Calculated properties

Crystal; Symmetry; System; Method; Remark; Result
AuZn3SbO6; R-3c; -; PBEsol; -; formation energy from the elements -1.0 eV per atom
Mg₁₀AlBi; No. 5; -; PBE+D3(BJ); doubtful: the k-mesh, or the interpolation on it, may be too coarse; density of states within about 0.4 eV of the Fermi energy 0.427 states/eV per atom
Cd₃ZnSe₄; No. 8; -; LDA; -; "vt (polycrystal) 1.734 km/s; θD^el 196.4 K"
KLaNbRuO₆; No. 216; uniaxially strained by +1.5% along [111]; r2SCAN; doubtful; net magnetic moment μ 0.1 μ_B/atom
Sr₂ZrSnO₆; No. 87; under biaxial strain of -0.75% in the (100) plane; rigid-ion Morse (force field); -; "strain energy per atom 1.541 meV atom⁻¹; average of the two in-plane principal stresses (tension taken as positive) -2.426 GPa"
HfTi₂NiSi₄; No. 6; under biaxial strain of +1.5% in the (100) plane; r2SCAN; -; calculated band gap Eg 0.0 eV
Zn₃InAlO₆; No. 160; -; mBJ; -; calculated band gap Eg 2.9 eV
Mg₅ZnO₆; No. 12; under biaxial strain of +1% in the (001) plane; rigid-ion Morse (force field); -; cell volume per atom 10 Å³ per atom
NbWS₂Se₂; -; ultrathin sheet, -0.5% uniaxial strain along the shortest lattice vector; PET-OMat-S (machine-learned potential); -; "strain energy per atom 0.156 meV atom⁻¹; σ2D (uniaxial, tensile positive) -0.381 N/m"
cubic LaAlO3; Pm-3m; -; PBE; -; lowest zone-center optical phonon frequency (negative if imaginary) 135.0 cm⁻¹
Li2HCl; P4/mbm; -; PBEsol; -; hole effective mass mh* harmonically averaged over directions 0.702 m_0
Cr₂SbBr₂I; No. 25; -; r2SCAN+rVV10; -; "density of states within about 0.2 eV of the Fermi energy 0.342 states/eV per atom; spin polarization ratio near the Fermi energy 80.05 %; largest single-site spin moment (m_max) 3.658 μB"